First-principles data

[HSE06] Ga4BP4Sb (R3m), at 9 GPa: average volume per atom = 18.4 Å^3/atom
[PBEsol] ordered Zr0.5Ti0.5N (R-3m): average volume per atom = 10.6 Å^3/atom
[OFR2] AlCaNi4 (F-43m): average volume per atom = 13.2 Å^3/atom
[SCAN] HfPt2Sc2 (P-3m1): average volume per atom = 20.0 Å^3/atom
[PET-OMat-S (machine-learned potential)] As2CaMgRb2 (P-4m2): average volume per atom = 32.5 Å^3/atom
[PBEsol] Ge2MnTe4 (C2/m): average volume per atom = 25.8 Å^3/atom
[PBEsol] Co4HfNbSi4 (Cmmm): average volume per atom = 12.7 Å^3/atom
[r²SCAN+rVV10] FeGa2 (Fddd): average volume per atom = 12.7 Å^3/atom